Calculated properties

LDA+U predicts that BiMn2ScO6 (R3) (-1.6% biaxial strain in the (0001) plane) has a cell volume per atom of 11.1 Å³/atom.